Simulation summary

Q: What does optB88-vdW//r2SCAN+rVV10 give for the reaction [C4H7O]* + MoCl5 → Cl* + [C4H7O]MoCl4* at a full inhibitor layer of butanal (bound by butanal → C4H7O* + ½ H2; 3.8 per nm²) on bare Ru(0001) slab (1.57 nm² surface unit cell) (remark: not checked against measurements; from a constrained structure, not a true saddle; the top may be a constrained point on the way into the layer)?
A: The apparent activation energy relative to the separated reactants is -1.18 eV.

Task: estimate the ωB97M-V//ωB97X-D3(BJ) result for the gas-phase abstraction Zn(C2H5)2 + OH → Zn(CH3CH)(C2H5) + H2O (remark: this method missed its lab check on activation energies).
Answer: enthalpy of activation at 298 K (doublet pathway, from separated reactants) -50.3 kJ mol⁻¹

Task: estimate the harmonic transition-state theory on RPBE//rev-vdW-DF2 result for the elementary step CH$_2$CCHC* + * → CHCCHC* + H* on Ir(111).
Answer: 200 °C forward rate constant, log10(k/s⁻¹) 3.3, 300 °C forward rate constant, log10(k/s⁻¹) 5.1, 400 °C forward rate constant, log10(k/s⁻¹) 6.3 and 300 °C reverse rate constant per site at unit coverages, log10(k/s⁻¹) 5.9

Task: estimate the ωB97M-V//ωB97X-D3(BJ) result for the gas-phase ion-pair formation e⁻ + SiBr(OMe) → Si(OMe)⁺ + Br⁻ + e⁻ (remark: not checked against measurements).
Answer: reaction threshold energy from thermochemistry at 0 K 6.77 eV

Task: estimate the r2SCAN+rVV10 on rescaled rev-vdW-DF2 geometries result for inward diffusion of C at the Co/Si-terminated CoSi(100) surface (1.3 C atoms/nm², from its most stable site on the surface to that up to 2.15 Å deep) (remark: not checked against measurements; the slab may have a lower magnetic state).
Answer: overall ΔE‡ (no ZPE correction) 0.74 eV

Q: What does LAK on r2SCAN geometries give for a Ga atom (bonded to 4 O; to 5 O without the defect; 2.11 Å from the defect) at an O vacancy (charge +2; the missing O was bonded to 3 Ga; nearest metals Ga at 1.9 Å, Ga at 2.1 Å, Ga at 2.3 Å, Ga at 3.0 Å and Ga at 3.1 Å) in amorphous Ga2O3 (remark: such values missed their lab check; a learned potential made the glass; includes a lasting rearrangement of the glass)?
A: The nuclear quadrupole coupling constant C_Q of ⁷¹Ga is 16.8 MHz.

Task: estimate the HISS result for F on O's site in amorphous Ga-Zn oxide (Ga:Zn = 1:5) (at an O site originally bonded to Ga at 1.80 Å, Ga at 1.82 Å, Zn at 1.96 Å) (remark: a learned potential made the glass; not checked against measurements; one site in one model; a lower form of another sort isn't counted).
Answer: ΔE for filling V_O with ½F$_2$ (q = 0 → +1, E$_F$ = E$_{CBM}$, negative if favorable) -3.28 eV and ΔE for filling V_O with ½F$_2$ (q = +2 → +1, E$_F$ = E$_{CBM}$, negative if favorable) -5.78 eV

Q: What does PBEsol ΔSCF on r2SCAN+rVV10 geometries give for a surface Ti atom (bonded to 5 O, and to O of the adsorbate; 0.7 Å below the adsorbate-free surface's top heavy atom) beside intact adsorbed HCOOH on bare anatase-phase TiO$_2$ (101) substrate (0.86 nm⁻² coverage) (remark: its calibration, in a metal, may not carry over; less sure for a transition metal in a compound)?
A: The Ti 2p3/2 core ionization energy (relative to the vacuum level of the surface with no adsorbate, calibrated using one experimental peak) is 463.11 eV.

Task: estimate the LAK + Boltzmann transport with a constant mean free path result for La4B2CI5 in C2/m (r2SCAN structure, axes b < c < a) (remark: the same calculation in r2SCAN missed its lab check; without dispersion, so weakly bound layers or chains may lie too far apart; so anisotropic that a polycrystal's value can lie far from the mean; numerically unsure, as it hardly conducts in one direction).
Answer: effective carrier density derived from the magnitude of the averaged Hall coefficient at 295 K 0.0255 ×10²² cm⁻³

Q: What does ωB97X-D3(BJ) give for the reactant complex of the gas-phase ligand exchange Ru(C2H5)Cp(CO)2 + AlH(CH3)2 → RuHCp(CO)2 + Al(C2H5)(CH3)2 (multiplicity = 1)?
A: The S − S(separated reactants) at 298 K and 1 bar is -190.4 J/(mol K) and the sum of Hirshfeld atomic charges Σq over the fragment from reactant 1 is 0.22 e.

Task: estimate the LAK on r2SCAN geometries result for an O atom (bonded to 3 In; 2.56 Å from the defect) at interstitial H (charge +1; as a hydroxyl; nearest metals In at 2.7 Å, In at 2.7 Å, In at 2.8 Å, In at 3.0 Å and In at 3.1 Å) in amorphous mixed oxide of indium, gallium and zinc in the atomic proportions 4:1:1 (remark: such values missed their lab check; a learned potential made the glass; the structure isn't a minimum in HSE06; includes a lasting rearrangement of the glass).
Answer: ¹⁷O QCC (C_Q) 4.44 MHz

Q: What does harmonic transition-state theory on rev-vdW-DF2 give for the reaction acac* → CH3C(O)CHC(CH2)O* + H* on Ni(111) (acac: acetylacetonate) (remark: this method missed its lab check on barriers)?
A: The 200 °C forward rate constant, log10(k/s⁻¹) is 7.2, the 300 °C forward rate constant, log10(k/s⁻¹) is 8.4, the 400 °C forward rate constant, log10(k/s⁻¹) is 9.2 and the 300 °C reverse rate constant per site at unit coverages, log10(k/s⁻¹) is 7.0.

Task: estimate the GGA-PBEsol result for Al-doped monoclinic Hf$_{0.5}$Zr$_{0.5}$O$_2$ (P21/c) with Al on 18.8% of cation sites and charge-compensating vacancies on 4.69% of O sites (fully relaxed, single Hf$_{13}$Zr$_{13}$Al$_6$O$_{61}$ SQS) (remark: not checked against measurements).
Answer: shortest axis of the pseudocubic unit cell 5.038 angstrom, middle pseudocubic lattice parameter 5.125 angstrom and max(a$_{pc}$, b$_{pc}$, c$_{pc}$) 5.195 angstrom

Task: estimate the ωB97M-V//r2SCAN+rVV10 result for the etch step (*Si)2(*SiH)SiH + HBr(g) → (*Si)2(*SiH)SiBr + H2(g) (HBr replacing H) on Si(100)-(2×1), with one H on each dimer atom (1.18 nm² cell) (remark: r2SCAN+rVV10 missed its lab check on barriers).
Answer: barrier height measured from the adsorbed state 1.27 eV, E$_{TS}$ relative to the separated reactants 1.09 eV, backward barrier from the adsorbed product state 2.02 eV and effective barrier including desorption, defined as the largest rise from any state to a later state 1.27 eV

Q: What does PBE0-D3(BJ)//ωB97X-D3(BJ) give for the gas-phase dissociative ionization e⁻ + WF5(NEtMe) → WF4(NEtMe)⁺ + F + 2 e⁻ (remark: not checked against measurements)?
A: The reaction threshold energy from thermochemistry at 0 K is 12.00 eV.

Q: What does r²SCAN give for Ru at an W site in a-W$_{50}$Si$_{20}$N$_{30}$ (site-averaged) (remark: not checked against measurements; a learned potential made the glass)?
A: The substitution energy relative to bulk Ru and bulk W is 0.28 eV.

Task: estimate the HSE06 on r2SCAN geometries result for an O atom (bonded to 1 In and 2 Ga; 3.89 Å from the defect) at interstitial H (charge -1; as a hydroxyl; nearest metals In at 2.6 Å, In at 2.7 Å, Ga at 2.8 Å, In at 2.8 Å and In at 3.0 Å) in amorphous InGaO_x (In/Ga = 1/1) (remark: such values missed their lab check; a learned potential made the glass; the structure isn't a minimum in HSE06; metals trap two of the electrons, and in HSE06 such forms are almost never as stable as charge +1; includes a lasting rearrangement of the glass).
Answer: ¹⁷O QCC (C_Q) 5.10 MHz

Q: What does PBE0-D3(BJ)//ωB97X-D3(BJ) give for the gas-phase ion-pair formation e⁻ + tBu → Me2C=CH2⁺ + H⁻ + e⁻ (parent molecule: tert-butyl radical) (remark: not checked against measurements)?
A: The reaction threshold energy from thermochemistry at 0 K is 9.89 eV.

Q: What does r2SCAN ΔSCF on r2SCAN+rVV10 geometries give for a C atom (in C2H5S; bonded to 3 H and C) of reacted EtSH (split into C2H5S (on Si) and H (on O)) on dehydrated a-SiO$_2$ (strained, exposed Si sites, 1.4 free OH nm⁻²) (0.69 nm⁻² coverage) (remark: not checked against measurements; one small patch, and a learned potential made the glass; the surface is metastable, as it has a lower form; other products may be lower)?
A: The C 1s binding energy shift relative to C bonded to 3 H and C in gas-phase ethanethiol is -0.91 eV, the initial-state part of the C 1s shift (relative to C bonded to 3 H and C in gaseous EtSH) is 0.01 eV and the final-state (screening) part of the C 1s shift (relative to C bonded to 3 H and C in gaseous EtSH) is -0.92 eV.

Task: estimate the rev-vdW-DF2 result for OH/θ-CuAl$_2$(001) (Al termination, O precoverage 13.7 nm⁻²) (1.46 nm² surface supercell) (remark: the surface itself rearranges; the layer rearranges into a lower form than its reference; the layer has a lower arrangement that the search missed; may include a further rebuilding of the surface).
Answer: sum of net atomic Bader charges over the adsorbate -0.86 e, adsorbate-induced work function change -0.22 eV and top harmonic vibrational frequency of the adsorbed species 3712 cm⁻¹

Q: What does r2SCAN-D4/SMD//B3LYP-D4 with no outer waters give for the aqueous conversion of [Zn(C7H5O2)(H2O)5]⁺ (octahedral, singlet, ligand bound by 1 carboxyl O) to [Zn(C7H5O2)(H2O)4]⁺ (octahedral, singlet, ligand bound by 2 carboxyl O) (balanced by liquid water; ligand, in any protonation state: benzoate) (remark: not checked against measurements)?
A: The standard Gibbs energy difference (products − reactants) at 25 °C is 1.4 kJ mol⁻¹.

Q: What does a collision-limit estimate on r2SCAN-D4//PBE0-D3(BJ) give for the gas-phase reaction MgFCl → MgCl + F (remark: not checked against measurements)?
A: The maximum possible log10 k∞ at 200 °C, k∞ in s⁻¹ is -45.9, the maximum possible log10 k∞ at 300 °C, k∞ in s⁻¹ is -35.0 and the maximum possible log10 k∞ at 400 °C, k∞ in s⁻¹ is -27.3.

Q: What does a collision-limit estimate on ωB97M(2)//PBE0-D3(BJ) give for the gas-phase reaction InH2Me → InH2 + Me (remark: not checked against measurements)?
A: The maximum possible log10 k∞ at 200 °C, k∞ in s⁻¹ is -12.9, the maximum possible log10 k∞ at 300 °C, k∞ in s⁻¹ is -7.6 and the maximum possible log10 k∞ at 400 °C, k∞ in s⁻¹ is -3.9.

Task: estimate the LAK on r2SCAN geometries result for an O atom (bonded to 1 In and 3 Zn; 2.90 Å from the defect) at an O vacancy (charge 0; the missing O was bonded to 2 In and 2 Zn; nearest metals Zn at 1.7 Å, In at 1.8 Å, In at 2.1 Å, Zn at 2.9 Å and Zn at 3.5 Å) in amorphous InZnO_x (In/Zn = 1/2) (remark: such values missed their lab check; a learned potential made the glass; it may ionize in a larger cell; the sign means little, as η is near 1).
Answer: ¹⁷O QCC (C_Q) 2.62 MHz

Task: estimate the r2SCAN+rVV10 result for P42/nmc-phase Hf$_{0.5}$Zr$_{0.5}$O$_2$ with 6.25% Y cation substitution, charge-compensated by vacancies on 1.56% of O sites, plus uncompensated vacancies on another 1.56% of O sites (fully relaxed, single Hf$_{15}$Zr$_{15}$Y$_2$O$_{62}$ SQS).
Answer: average Born effective charge of Y 3.97 e, average Born effective charge of Hf 5.32 e, average Born effective charge of Zr 5.25 e and average Born effective charge of O -2.68 e

Q: What does r²SCAN give for one H substituting for O in amorphous In-Ga-Zn oxide (In:Ga:Zn = 1:3:6) (charge state -1, H bonded to Ga (1.54 Å), closest O 2.82 Å away from H) (remark: a learned potential made the glass; this method's wavenumbers just missed their lab check)?
A: The highest H vibrational frequency in the harmonic approximation is 1964 cm⁻¹ and the net Bader charge of H is -0.37 e.

Q: What does HSE06 on r2SCAN geometries give for an O atom (bonded to 2 Ga and 1 Zn; 3.84 Å from the defect) at an O vacancy holding one H (charge -1; as H on metal; the missing O was bonded to 3 In and 1 Ga; nearest metals In at 1.6 Å, In at 1.8 Å, In at 2.2 Å, Zn at 3.5 Å and Ga at 3.6 Å) in amorphous InGaZnO$_4$ (remark: such values missed their lab check; a learned potential made the glass; metals trap two of the electrons, and in HSE06 such forms are almost never as stable as charge +1)?
A: The ¹⁷O QCC (C_Q) is 6.20 MHz.

Q: What does ωB97M-V/C-PCM//B3LYP-D4 give for aqueous Si-O scission with OH⁻ as the etching species (Si(OH)$_2$F-OSiH$_3$ cluster for SiO$_2$) (3 additional explicit water molecules, 1 M etchant, associative mechanism) (remark: this method missed its lab check)?
A: The reactant-complex free energy at 25 °C, referenced to the free reactants is -29.2 kJ mol⁻¹, the Gibbs free energy of the first transition state (Si-O bond formation and 2 H transfers) relative to the separated reactants at 25 °C is 17.1 kJ mol⁻¹, the Gibbs free energy of the intermediate (adduct) relative to the separated reactants at 25 °C is -31.6 kJ mol⁻¹, the G(TS2) − G(separated reactants) for the Si–O bond-breaking step at 25 °C is 1.8 kJ mol⁻¹ and the free energy of the product complex with respect to the isolated reactants at 25 °C is -30.6 kJ mol⁻¹.

Q: What does r2SCAN+rVV10 give for a freestanding (010)-oriented monoclinic Hf$_{0.5}$Zr$_{0.5}$O$_2$ (P21/c) thin film with a thickness of 6 cation layers (layered Hf/Zr ordering, 1 adsorbed H$_2$O per face, 27 Å² surface cell) (remark: not checked against measurements; sensitive to the arrangement of H; the k-mesh can miss a band edge)?
A: The ionisation energy on the higher-vacuum-level side is 7.11 eV, the E$_{vac}$ − E$_{VBM}$ at the surface with the lower E$_{vac}$ is 6.88 eV, the E$_{EA}$ on the high-vacuum-level side of the film is 2.67 eV, the lower-vacuum-level-side electron affinity is 2.44 eV and the computed VBM–CBM gap (counting any surface states) is 4.44 eV.

Q: What does HSE06 on r2SCAN geometries give for an O atom (neighbours Zn at 1.95 Å (which has 4 O), Zn at 2.04 Å (5 O), In at 2.15 Å (5 O), In at 2.24 Å (4 O); 2.93 Å from the defect) at an O vacancy holding one H (charge -1; as H on metal; the missing O was bonded to 3 In; nearest metals In at 2.1 Å, In at 2.1 Å, In at 2.3 Å, In at 3.5 Å and Zn at 3.5 Å) in amorphous InZnO_x (In/Zn = 1/5) (remark: such values missed their lab check; a learned potential made the glass; it may ionize in a larger cell; metals trap two of the electrons, and in HSE06 such forms are almost never as stable as charge +1; the sign means little, as η is near 1)?
A: The ¹⁷O QCC (C_Q) is 1.68 MHz and the asymmetry parameter η of the electric field gradient tensor is 0.91.

Task: estimate the CCSD(T)//PBE0-D3(BJ) result for the gas-phase reaction MoOCl4 + SiH4 → Mo(O)HCl3 + SiH3Cl (remark: not checked against measurements).
Answer: enthalpy change of the reaction at 298 K -35.7 kJ mol⁻¹

Task: estimate the HSE result for an O vacancy near the interface of amorphous HfO2 on amorphous SiO2 (0.3 Å into the amorphous HfO2 from interface 1, at a site bonded to 1 Hf + 1 Si) (remark: one site in one model; a lower structure may be missing; this method missed its lab check; includes rebonding).
Answer: total mass-weighted displacement, +2/0 15.4 amu^½ Å